Relaxed structures from a DFT study of Si on Ga's site next to a vacancy of As in InGaAs2 (P-4m2); In and Ga in alternate (001) planes (the real alloy is mostly random)

They can include metastable forms, forms that only their symmetry keeps from distorting, and reference structures, such as a clean host or a free molecule. Many lattices were held, and may come from another functional. Learned potentials proposed many of the starting structures, and made any amorphous part.

A supercell with the defect (107 As, 53 Ga, 54 In and 1 Si atoms), relaxed in r2SCAN:
215
Lattice="12.459 -12.459 0 12.459 12.459 0 0 0 17.7673" pbc="T T T"
In 12.451 -4.135 0.012
In 16.62 -4.135 0.012
In 4.154 -0.013 0.001
In 12.458 12.446 0.001
As 12.458 -10.383 1.596
As 8.324 -6.235 1.609
As 12.46 -6.23 1.603
As 16.611 -6.23 1.602
As 4.162 -2.094 1.604
As 8.303 -2.072 1.596
As 12.452 -2.056 1.615
As 16.619 -2.056 1.615
As 20.767 -2.072 1.596
As 4.154 2.076 1.596
As 8.293 2.08 1.608
As 12.452 2.085 1.614
As 16.619 2.085 1.614
As 20.778 2.08 1.608
As 8.288 6.224 1.609
As 12.451 6.226 1.61
As 16.62 6.226 1.61
As 12.45 10.365 1.604
Ga 14.536 -6.228 2.946
Ga 2.077 2.054 2.939
Ga 14.535 10.353 2.944
Ga 10.394 -10.389 2.966
Ga 6.244 -6.24 2.961
Ga 10.399 -6.246 2.972
Ga 6.236 -2.091 2.964
Ga 10.374 -2.062 2.964
Ga 14.536 -2.057 2.958
Ga 18.697 -2.062 2.964
Ga 6.218 2.069 2.966
Ga 10.37 2.077 2.963
Ga 14.535 2.08 2.962
Ga 18.701 2.077 2.963
Ga 6.213 6.213 2.972
Ga 10.368 6.219 2.961
Ga 14.536 6.219 2.959
Ga 10.376 10.368 2.964
As 10.412 -8.321 4.345
As 14.536 -8.317 4.285
As 6.247 -4.17 4.322
As 10.372 -4.155 4.313
As 18.699 -4.155 4.313
As 14.536 -4.148 4.302
As 2.077 -0.027 4.285
As 6.223 -0.009 4.314
As 10.363 0.009 4.331
As 14.536 0.011 4.328
As 18.708 0.009 4.331
As 22.848 -0.009 4.313
As 6.2 4.138 4.345
As 10.364 4.149 4.325
As 14.535 4.15 4.325
As 18.707 4.149 4.325
As 10.365 8.289 4.322
As 14.536 8.288 4.32
In 12.511 -8.375 5.939
In 8.324 -8.312 5.939
In 8.315 -4.163 5.949
In 12.458 -4.124 5.899
In 16.613 -4.124 5.899
In 4.135 -0.032 5.906
In 8.282 0.016 5.942
In 12.448 0.022 5.926
In 16.623 0.022 5.926
In 20.79 0.016 5.942
In 4.101 4.084 5.94
In 8.288 4.147 5.939
In 12.448 4.15 5.924
In 16.622 4.15 5.924
In 8.297 8.296 5.949
In 12.448 8.279 5.92
In 16.623 8.279 5.92
In 12.477 12.427 5.906
As 12.458 -6.244 7.514
As 16.613 -6.243 7.514
As 4.158 -2.102 7.518
As 8.303 -2.072 7.536
As 12.458 -2.065 7.531
As 16.613 -2.065 7.531
As 20.768 -2.073 7.536
As 12.437 2.087 7.549
As 16.634 2.087 7.549
As 12.445 6.214 7.545
As 16.626 6.214 7.545
As 12.454 10.357 7.518
As 12.583 -10.45 7.564
As 8.347 -6.243 7.56
As 4.029 2.009 7.564
As 8.237 2.088 7.565
As 20.834 2.088 7.565
As 8.264 6.216 7.56
Ga 14.535 -5.783 8.653
Ga 10.485 -10.365 8.906
Ga 6.254 -6.242 8.896
Ga 10.416 -6.25 8.943
Ga 18.655 -6.25 8.943
Ga 6.222 -2.08 8.887
Ga 10.378 -2.07 8.888
Ga 18.693 -2.07 8.888
Ga 14.535 -1.997 8.877
Ga 6.127 2.094 8.906
Ga 10.339 2.086 8.895
Ga 14.535 2.1 8.886
Ga 18.732 2.086 8.895
Ga 10.357 6.216 8.896
Ga 14.535 6.211 8.889
Ga 14.536 10.333 8.86
Ga 10.39 10.379 8.887
Si 14.535 -10.293 9.067
As 2.077 -0.021 10.146
As 6.235 -4.157 10.239
As 10.392 -4.145 10.245
As 18.679 -4.145 10.245
As 6.199 -0.001 10.238
As 10.368 0.004 10.241
As 18.703 0.004 10.241
As 22.872 -0.001 10.238
As 10.377 8.302 10.239
As 14.535 8.279 10.236
As 10.698 -8.307 10.301
As 14.535 -4.036 10.303
As 14.535 0.042 10.254
As 5.913 4.152 10.301
As 10.278 4.153 10.266
As 14.536 4.153 10.259
As 18.792 4.153 10.266
In 13.061 -8.27 11.728
In 16.01 -8.27 11.728
In 8.498 -8.303 11.823
In 4.154 -4.152 11.841
In 8.308 -4.149 11.849
In 20.763 -4.149 11.85
In 0.042 0.021 11.833
In 4.111 0.021 11.833
In 8.279 0.005 11.837
In 12.444 0.012 11.849
In 16.627 0.012 11.849
In 20.792 0.005 11.837
In 8.113 4.156 11.823
In 12.41 4.157 11.833
In 16.662 4.157 11.833
In 12.458 8.307 11.841
In 12.427 -4.163 11.898
In 16.644 -4.163 11.898
As 12.512 -10.323 13.388
As 12.482 -6.272 13.438
As 16.588 -6.271 13.438
As 8.335 -6.235 13.442
As 4.141 -2.066 13.437
As 4.101 2.136 13.388
As 8.275 2.088 13.436
As 20.796 2.088 13.436
As 8.277 6.224 13.442
As 12.45 6.229 13.447
As 16.621 6.229 13.447
As 12.471 10.393 13.437
As 8.302 -2.068 13.45
As 12.46 -2.057 13.464
As 16.611 -2.057 13.464
As 20.769 -2.068 13.45
As 12.448 2.089 13.452
As 16.623 2.089 13.452
Ga 10.429 -10.36 14.759
Ga 6.246 -6.237 14.791
Ga 10.41 -6.232 14.791
Ga 14.535 -6.182 14.811
Ga 18.661 -6.232 14.791
Ga 6.219 -2.072 14.795
Ga 10.377 -2.068 14.81
Ga 14.536 -2.065 14.822
Ga 18.694 -2.068 14.81
Ga 2.077 2.044 14.796
Ga 6.184 2.098 14.759
Ga 10.362 2.088 14.794
Ga 14.536 2.086 14.801
Ga 18.71 2.088 14.794
Ga 10.366 6.222 14.791
Ga 14.535 6.22 14.797
Ga 10.393 10.387 14.795
Ga 14.535 10.373 14.805
As 10.4 -8.306 16.148
As 14.535 -8.304 16.135
As 6.239 -4.157 16.146
As 6.206 0.016 16.132
As 22.865 0.016 16.132
As 6.212 4.153 16.148
As 10.373 8.302 16.146
As 10.392 -4.152 16.153
As 18.679 -4.152 16.153
As 14.535 -4.127 16.189
As 2.077 -0.018 16.17
As 10.367 0.014 16.156
As 14.536 0.017 16.165
As 18.704 0.014 16.156
As 10.369 4.155 16.158
As 14.536 4.154 16.163
As 18.702 4.155 16.158
As 14.535 8.294 16.155
In 8.328 -8.307 17.758
In 12.478 -8.306 17.751
In 16.593 -8.306 17.751
In 8.317 -4.155 17.76
In 20.754 -4.156 17.761
In 8.28 0.012 17.752
In 12.447 0.017 17.762
In 16.624 0.017 17.762
In 20.791 0.012 17.752
In 8.284 4.152 17.758
In 12.45 4.155 17.763
In 16.621 4.155 17.763
In 12.45 8.294 17.754
In 16.621 8.294 17.754
